DFT results

PBEsol run on MgY2Al [P4/mmm], neutral Al vacancy, 32-atom cell, from the pure elements finished: formation energy E_f = 2.3 eV
r²SCAN run on HfTaNbWC4 [Cm] finished: average nearest-neighbor distance around Nb (CN = 6) = 2.242 Å, average nearest-neighbor distance around Ta (CN = 6) = 2.231 Å
BEEF-vdW run on BaInP, (100) slab, about 8 Å thick (on the ordered crystal's own axes) (remark: doubtful) finished: DOS near E_F (about ±0.2 eV) = 0.342 states/eV per atom
r²SCAN run on SrCa4S5 [C2/m] finished: ΔE_f = -2.5 eV/atom